Simulation summary

At the rev-vdW-DF2 level, Sn$_{2}$GeTe$_{6}$ (No. 164) shows a formation energy of -0.1 eV per atom. At the RPA@PBEsol level, CrIr$_{5}$ (No. 189) (remark: doubtful: it includes the strain energy of another functional's geometry) shows a formation energy of -0.2 eV per atom. At the r2SCAN meta-GGA level, CrNbN$_{2}$ (No. 8) (remark: doubtful: it includes the strain energy of another functional's geometry) shows a formation energy of -1.1 eV per atom. According to LAK, chalcopyrite MgSiAs2 (I-42d) (remark: doubtful: it includes the strain energy of another functional's geometry) has a formation energy of -0.4 eV per atom. At the DFT (PBEsol) level, Hf$_{2}$ZrSnO$_{8}$ (No. 121) shows a formation energy of -3.1 eV per atom. According to r2SCAN meta-GGA, TiNbMo$_{6}$ (No. 123) has a formation energy of -0.1 eV per atom. According to PET-OMat-S (machine-learned potential), Ba2IrPtIn4 (Amm2) has a formation energy of -0.5 eV per atom. According to DFT (PBEsol), Fe$_{3}$Co$_{4}$ (No. 146) has a formation energy of 0.1 eV per atom. According to PET-OMAD-S (machine-learned potential), ZrSnSi$_{6}$C$_{4}$Ge$_{4}$ (No. 38) has a formation energy of 0.2 eV per atom. At the DFT (PBEsol) level, CdMg$_{4}$S$_{3}$Te$_{2}$ (No. 44) shows a formation energy of -1.0 eV per atom. According to DFT-LDA, La$_{2}$NiAlO$_{6}$ (No. 148) (remark: doubtful: it includes the strain energy of another functional's geometry) has a formation energy of -3.0 eV per atom. At the SevenNet-l3i5 (machine-learned potential) level, ZrNi$_{2}$Ge (No. 194) shows a formation energy of -0.6 eV per atom. According to rVV10, MnCo$_{2}$Ir$_{2}$ZnGa$_{2}$ (No. 99) (remark: doubtful: it includes the strain energy of another functional's geometry) has a formation energy of -0.2 eV per atom. According to WC, In2Se (P63/mmc) (remark: doubtful: it includes the strain energy of another functional's geometry) has a formation energy of -0.3 eV per atom. At the r2SCAN meta-GGA level, Cd$_{2}$Hg$_{3}$S$_{3}$Se$_{2}$ (No. 166) shows a formation energy of -0.3 eV per atom. At the r2SCAN meta-GGA level, Fe$_{5}$NiSi$_{2}$ (No. 115) shows a formation energy of -0.3 eV per atom.